Simulation summary

We ran DFT-r2SCAN on orthorhombic Fe3B (Pnma, #62) and found that its average volume per atom is 9.9 Å³ per atom.
When CdTi2O5 (Cmcm) is calculated with DFT-r2SCAN, the average volume per atom is 12.4 Å³ per atom.
When hexagonal Hg3Y5 (P6_3/mcm, #193) is calculated with r²SCAN+rVV10, the average volume per atom is 27.3 Å³ per atom.
When monoclinic In2AgSbTe2 (Cm, #8) is calculated with r²SCAN+rVV10, the average volume per atom is 34.1 Å³ per atom.